First-principles data

crystal & case & theory & remark & result \\
\hline
gas-phase reaction GaMe3(NH2Me) → GaMe3 + MeNH2 & - & PBE0-D3(BJ) & this method missed its lab check & bond dissociation enthalpy at 298 K 77.1 kJ/mol; reaction entropy at 298 K and 1 bar 159 J/(mol K) \\
gas-phase reaction Mg(NiPr2)2 → Mg(NiPr2) + NiPr2 & - & ωB97M(2)//PBE0-D3(BJ) & not checked against measurements & bond dissociation enthalpy at 298 K 301.2 kJ/mol \\
the gas-phase reaction In(SH)3 → In(SH)2 + SH & - & PBE0-D3(BJ) & not checked against measurements & bond dissociation enthalpy at 298 K 295.2 kJ/mol; reaction entropy at 298 K and 1 bar 156 J/(mol K) \\
gas-phase reaction Ge(NCO)4 → Ge(NCO)3 + NCO & - & PBE0-D3(BJ) & not checked against measurements & bond dissociation enthalpy at 298 K 390.0 kJ/mol; reaction entropy at 298 K and 1 bar 182 J/(mol K) \\
gas-phase reaction ZrEtCl3 → ZrEtCl2 + Cl & - & PBE0-D3(BJ) & not checked against measurements & bond dissociation enthalpy at 298 K 486.8 kJ/mol; reaction entropy at 298 K and 1 bar 128 J/(mol K) \\
the gas-phase reaction Ti(OMe)4(NHMe2) → Ti(OMe)4 + HNMe2 & - & ωB97M-V//PBE0-D3(BJ) & not checked against measurements & bond dissociation enthalpy at 298 K 61.8 kJ/mol; Gibbs energy of reaction at 298 K and 1 bar 8 kJ/mol; Gibbs energy of reaction at 500 K and 1 bar -27 kJ/mol; Gibbs energy of reaction at 700 K and 1 bar -61 kJ/mol \\
the gas-phase reaction TaCpCl4 → TaCpCl3 + Cl & - & ωB97M(2)//PBE0-D3(BJ) & - & bond dissociation enthalpy at 298 K 326.8 kJ/mol \\
the gas-phase reaction WOF4(NCMe) → WOF4 + MeCN & NCMe: acetonitrile & ωB97M(2)//PBE0-D3(BJ) & this method missed its lab check & bond dissociation enthalpy at 298 K 77.6 kJ/mol \\